Calculated properties

| Formula | Case | Functional | net spin within the atom's Voronoi cell [electrons] |
|---|---|---|---|
| Si | (Feᵢ–Hᵢ) defect complex, charge 0, spin 3/2, about Cs symmetry, nucleus: Si with 4 Si at 2.36 to 2.39 Å and 1 Fe at 2.88 Å, 2.88 Å from the atom with the most spin, mean of 2 alike | DD-PBE0 on HSE06 geometries | 0.004 |